Calculations on HgZnSe2 (P-4m2) with r2SCAN with spin-orbit coupling yield a r2SCAN overall share of conduction-band-edge spins along a single axis of 50 % and a valley splitting at the valence band maximum (r2SCAN) of 0.000 meV.
With r2SCAN with spin-orbit coupling, we obtain for K2AgSb (No. 160) a r2SCAN overall share of conduction-band-edge spins along a single axis of 50 % and a valley splitting at the valence band maximum (r2SCAN) of 0.000 meV.
Calculations on ordered Ga0.5Al0.5Se (No. 160) with r2SCAN with spin-orbit coupling yield a r2SCAN overall share of conduction-band-edge spins along a single axis of 49 % and a valley splitting at the valence band maximum (r2SCAN) of 0.000 meV.
With r2SCAN with spin-orbit coupling, we obtain for PbLa3BiO4(SO4)S2 (Cc) a r2SCAN overall share of conduction-band-edge spins along a single axis of 93 % and a valley splitting at the valence band maximum (r2SCAN) of 0.000 meV.